single Mo adatom on the Al(111) surface whose outermost layer is one-quarter Sn / r²SCAN+rVV10 (remark: the adatom is metastable, as it's lower once it enters or rearranges the surface; the adatom is partly embedded, or the surface buckles under it; the added element's arrangement is assumed) / d_min(adatom–Al) at the lowest-energy adsorption site: 2.57 Å / Δz from the clean surface's topmost atom, at the most stable binding site: 0.29 Å / unsigned Hirshfeld spin moment of the adatom in its ground-state adsorption site: 0.00 Bohr magnetons